Simulation summary

DFT-r2SCAN predicts that Zr3NbMoMnGe3 (Pmn21) has a shear elastic modulus of 71 GPa and an E-modulus of 182 GPa. r²SCAN+rVV10 gives NbPo2 (C2/m, No. 12) a net magnetization of 0.00 μB/atom. DFT-r2SCAN predicts that the (001) surface of La3GeSe2 (Immm) has a WF of 2.42 eV. r²SCAN+rVV10 gives a (100) slab of Mg15ZnO16 (Im-3m, No. 229) a surface energy γ of 1.25 J/m^2. DFT-r2SCAN predicts that Ba4Ta2S9 (P321, No. 150) has a net magnetization of 0.00 μB/atom. DFT-HSE06 predicts that LiRh8CuIn10 (P4/m, No. 83) has a calculated energy band gap of 0.00 eV. DFT-r2SCAN predicts that MgInGaF6 (Pnma, No. 62) has a bulk modulus of 49 GPa. DFT-r2SCAN gives Ti7Sn3O20 (Cmmm, No. 65) a net magnetization of 0.00 μB/atom.